Computed values

Q: What does r2SCAN give for a (01-18)-oriented CaSi(BO3)2 surface [No. 148]?
A: The surface energy σ is 0.94 J m-2.